First-principles data

1. low-density a-InGaZnO4 model with ρ = 5.24 g·cm⁻³, O atom (neighbours Ga at 1.87 Å (which has 4 O), In at 2.03 Å (5 O), In at 2.19 Å (5 O); 2.39 Å from the defect) at an O vacancy (charge +2; the missing O was bonded to 1 In and 2 Zn; nearest metals Zn at 2.2 Å, In at 2.4 Å, Zn at 3.0 Å, Ga at 3.1 Å and Ga at 3.2 Å): HSE06 ΔSCF on r2SCAN geometries (remark: not checked against measurements; a learned potential made the glass; without the cell's charged background, about 0.2 eV higher per unit of positive charge) core-level O 1s binding-energy shift (relative to its element's mean in the defect-free film) 0.83 eV